Formula & Space group & Case & Theory & Deformation enthalpy at 15% elongation [meV/atom] & Deformation enthalpy at 17.5% elongation [meV/atom] & Deformation enthalpy at 20% elongation [meV/atom] & Deformation enthalpy at 22.5% elongation [meV/atom] & Deformation enthalpy at 25% elongation [meV/atom] & Deformation enthalpy at 27.5% elongation [meV/atom] \\
\hline
Mo & Im$\bar{3}$m, no. 229 & under a constant hydrostatic pressure of 8 GPa, in tension along [111], other stresses relaxed, stress and strain counted from the hydrostatic state & r2SCAN & 219.1 & 282.2 & 350.6 & 422.8 & 496.9 & 568.4 \\